First-principles data

With DFT (PBEsol), we obtain for AgCuBr2 (P3m1) a lowest optical phonon frequency at Γ (imaginary shown as negative) of 22.99 cm-1.